DFT results

GGA-PBEsol run on Sr₂PtSO₆ (C2/m, no. 12) finished: mean distance from the S site to its 6 nearest neighbours = 1.695 Å
GGA-PBEsol run on SnGe₃S₄ (Pm, no. 6) finished: mean distance from the S site to its 6 nearest neighbours = 2.756 Å